Compound; Space group; Case; Theory; Shortest chlorine-hafnium distance [angstrom]; Shortest chlorine-carbon distance [angstrom]; off-centre distance of chlorine from the closest ideal carbon site (vacated) [angstrom]; Shortest Cl–V_Hf distance [angstrom]
HfC; Fm3̄m, No. 225; Cl at a vacancy trap on the Hf sublattice, Cl adjacent to 5 Hf and 5 C, with off-site displacement of host C; r2SCAN meta-GGA; 2.49; 2.97; 0.27; 2.1